Computed values

* Mo3WRh8 in Cm: hybrid DFT (HSE06) (remark: doubtful: it includes the strain energy of another functional's geometry) excess enthalpy over a mechanical mixture of Cmcm MoRh₂ and Cmcm WRh₂ -0.412 meV atom⁻¹